First-principles data

| crystal | symmetry | theory | mean Bader charge (Li) [e] | mean Bader charge (La) [e] | mean Bader charge (O) [e] | mean Bader charge (Te) [e] | mean Bader charge (Se) [e] |
|---|---|---|---|---|---|---|---|
| Li2La2O2TeSe | P4mm | r²SCAN | 0.87 | 2.05 | -1.35 | -1.53 | -1.60 |